Simulation summary

LAK on r2SCAN geometries predicts that an O atom (bonded to 2 In and 1 Ga; 3.66 Å from the defect) at an O vacancy (charge 0; the missing O was bonded to 3 In; nearest metals In at 1.7 Å, In at 1.9 Å, In at 2.0 Å, Zn at 3.1 Å and Zn at 3.4 Å) in low-density a-InGaZnO$_{4}$ model with ρ = 4.75 g·cm⁻³ (remark: such values missed their lab check; a learned potential made the glass) has a ¹⁷O quadrupolar coupling constant C_Q of -3.95 MHz.